| compound | symmetry | case | method | remark | result |
|---|---|---|---|---|---|
| In2AgPt3 | P4/mmm | - | PBEsol | - | compression modulus 173 GPa |
| MoMg3N3 | Cmcm | - | PET-OMAD-S (machine-learned potential) | without LO-TO splitting | highest optical phonon frequency at Γ 836 cm⁻¹ |
| Ni8In | I4/mmm | spins alternating (001) planes | PBEsol | - | volume per atom 11.3 A^3/atom |
| U2Cs2O7 | C2/m | +0.75% biaxial strain parallel to (001) | LDA | - | theoretical minimum vertical band gap 1.542 eV |
| Mn6Te5S | R32 | - | PBEsol+SOC | not the ground state | net magnetic moment μ 1.78 Bohr magnetons per atom |
| CsCl-type PdMn | - | (001) in-plane biaxial strain of +2.4%, no out-of-plane cell relaxation | PBEsol | not the ground state; doubtful | E_strain 12.79 meV atom⁻¹ |
| Sc2RuAu | Fm-3m | - | vdW-DF-C09 | - | compression modulus 152 GPa |
| HfTiGe2O8 | I-4 | +1.6% biaxial strain in the (001) plane, other dimensions held | HSE06 | - | theoretical band-gap energy 4.08 eV |
| ordered SnS0.25Se0.75 | Cmmm | - | SOGGA | - | ΔHf -0.45 eV per atom |
| VZr2S4Se2 | Cm | - | rev-vdW-DF2 | - | volume per atom 21.4 A^3/atom |
| Fe2CrMn | Fm-3m | - | SOGGA11 | - | ΔHf 0.08 eV per atom |
| Ga4Hg3PdBa2 | P-4m2 | - | PET-OMat-S (machine-learned potential) | - | volume per atom 25.4 A^3/atom |